crystal & system & functional & remark & result \\
\hline
gas-phase cleavage of the parent ion IrH$_{2}$Cl$_{2}$⁺ into the fragment ion IrH$_{2}$Cl⁺ and atomic Cl & - & ωB97M-V//ωB97X-D3(BJ) & not checked against measurements & D(0 K) 3.04 eV \\
bare a-InGaZnO$_{4}$ surface & surface Zn atom (bonded to 4 O; 1.8 Å below the adsorbate-free surface's top heavy atom) beside reacted AlMe2Cl (split into CH3AlCl (on O) and CH3 (on O)), coverage 0.86 per nm² & PBEsol ΔSCF on r2SCAN+rVV10 geometries & its lab check passed, but had no case like this; one small patch, and a learned potential made the glass; its calibration, in a metal, may not carry over; other products may be lower & E$_{B}$(Zn 2p3/2) (adsorbate-free surface E$_{vac}$ = 0, calibrated to one experimental line) 1027.22 eV \\
Si(100)-(2×1), with one NH2 and one H on each dimer, and every NH2 on the same side of the row & reaction N-H* + Zr(NMe2)4 → N-Zr(NMe2)3* + HNMe2 (first ligand exchange), 1.18 nm² cell & RPBE//r2SCAN+rVV10 & r2SCAN+rVV10 missed its lab check on barriers & reaction barrier with respect to the adsorbed initial state 0.55 eV; transition-state energy relative to the separated reactants 1.26 eV; reverse activation energy relative to the adsorbed products 0.47 eV; overall energy barrier including desorption (largest rise from any state to a subsequent one) 1.26 eV \\
breaking of the silicon-silicon bond in Si(SiH$_{3}$)$_{2}$(OH)-SiH$_{3}$ (a molecular model of silicon) by liquid water & 3 further explicit waters, in pure water, associative path & r2SCAN-D4/SMD//B3LYP-D4 & this method missed its lab check & ΔG$_{RC}$ relative to isolated reactants (T = 25 °C) 7.8 kJ mol⁻¹; ΔG$_{TS1}$ vs. isolated reactants (Si–O bond making plus 2 H transfers, T = 25 °C) 80.1 kJ mol⁻¹; ΔG(INT) vs. separated reactants (adduct, 25 °C) 80.4 kJ mol⁻¹; G(TS2) − G(separated reactants) for Si–Si breaking with 2 H transfers at 25 °C 101.2 kJ mol⁻¹; G$_{rel}$ of the product complex (25 °C, reference: infinitely separated reactants) -67.8 kJ mol⁻¹ \\
the reaction Co(acac)2(g) + 3 SiH2Cl2(g) → CoSi2(s) + CH3CHCHC(CH3)O(g) + CH3CCH(g) + SiCl2(g) + HCHO(g) + CO(g) + 4 HCl(g) + H2O(g) & acac: acetylacetonate & rev-vdW-DF2 & this method missed its lab check, putting depositions too far uphill & ΔE$_{el}$ for the reaction 6.72 eV; Gibbs free energy change at 200 °C for gaseous reactants and products each at 1 bar 2.05 eV; Gibbs free energy change at 300 °C for gaseous reactants and products each at 1 bar 1.15 eV; Gibbs free energy change at 400 °C for gaseous reactants and products each at 1 bar 0.24 eV \\
surface step Al(CH$_{3}$)$_{2}$Cl* + RhF$_{6}$* → Al(CH$_{3}$)$_{2}$ClF* + RhF$_{5}$* on the Al/Rh-terminated (110) face of RhAl & - & harmonic transition-state theory on optB88-vdW//rev-vdW-DF2 & the same calculation in rev-vdW-DF2 missed its lab check on barriers; no saddle, as the path falls straight to the products; further bonds break past the saddle & log10(k$_{rev}$/s⁻¹) at 300 °C, per site at unit coverages -23.4 \\
an O vacancy near the interface of Al2O3 on GaN(0001) & 2.7 Å into the amorphous Al2O3 from interface 1, the Ga face, (0001), of GaN against Al2O3, total charge 0, reaction: the O vacancy + H2 → 2 H on its cations & RPBE & one path at one site in one model; the reactants have a lower arrangement; not checked against measurements & E$_{a}$ (forward) 0.07 eV; reaction energy ΔE$_{r}$ (E$_{FS}$ − E$_{IS}$) -1.78 eV \\
gallium(III) nitride (GaN) & gallium-site sodium, net spin 3 μB at charge +1 and 2 μB at charge 0 & DD-r2SCAN + one-dimensional multiphonon theory with HSE06 coupling & the spin is unsure; the carrier changes its orbital on the way; such values missed their lab check badly, and real capture can be far faster & σ$_{p}$ (direct multiphonon, 300 K, q = 0) 2.9e-15 cm² \\